DFT results

Compound, Symmetry, Theory, Remark, Result
Cu2Sc, I4/mmm, r2SCAN+rVV10, -, spectral bandwidth of optical hyperbolicity 0.00 eV; chroma C* 8; L* 72; CIELAB a* 3; colour coordinate b* -7; lowest plasma energy Ep over electric-field directions 4.09 eV
In3MgNa2, P4/mmm, DFT-PBE, -, cell volume per atom 26.0 A^3/atom
BaCuAu, P63/mmc, DFT-r2SCAN, -, magnetic moment 0.00 μB per atom
Ca4TiGe3N8, P-4, DFT-r2SCAN, -, mean linear thermal expansion coefficient at room temperature within the full quasi-harmonic approximation (r2SCAN) 6.0 ×10⁻⁶ K⁻¹; r²SCAN fraction of the positive part of CTE(300 K) compensated by modes with γi < 0 3 %; lowest axial thermal expansion coefficient α_min at room temperature from r²SCAN 2.4 ×10⁻⁶ K⁻¹
Cu4Na3S4, P2/m, r2SCAN+rVV10, -, ΔEf -0.74 eV per atom
AlBe2LiC2, R3m, "r2SCAN with independent particles and HSE06's gap, where absorption reaches 1 per μm", "by direct transitions alone, 1.94 eV above the indirect gap", photon energy at α = 1 × 10⁴ cm⁻¹ 3.24 eV
Rh4Ru2Zr3B6, P1, DFT-r2SCAN, -, density 8.84 g/cm^3; E_hull (compound itself excluded from the hull) 105 meV per atom; E_coh per atom 6.60 eV per atom; DOS(EF) 0.55 per eV per atom
SrNaP, P-62m, DFT-r2SCAN, -, electron Fröhlich coupling constant α 1.02; binding energy of the large electron polaron 33.2 meV; hole Fröhlich coupling constant α 1.34; Eb of the large hole polaron 43.7 meV; mean LO-phonon energy ELO 32 meV; ε∞ (polaron model input) 6.72
SnCd3La2, P3m1, DFT-PBEsol, -, resistivity ρ at 300 K 53.1 μΩ-cm
Mo2BTeSe4, P3m1, DFT-HSE06, -, "calculated smallest direct band-gap energy Eg,dir 1.60 eV"
GaIn2AsSe3, P3m1, HSE06+D3, -, cell volume per atom 25.0 A^3/atom
Li2Pd, P6/mmm, DFT-r2SCAN, -, ΔEf -0.35 eV per atom
YCsSe4, P4/nbm, r2SCAN+rVV10, -, density 5.10 g/cm^3; E_hull (compound itself excluded from the hull) -13 meV per atom; E_coh per atom 4.04 eV per atom
Mo2N, P63/mmc, DFT-PBEsol, -, magnetic moment 0.00 μB per atom
Al2Ru2LaB, P4/mmm, DFT-r2SCAN, -, magnetic moment 0.00 μB per atom
LiMg4Au5Ge5, Imm2, "r2SCAN, from the optical spectrum", -, "ωp,intra 5.98 eV"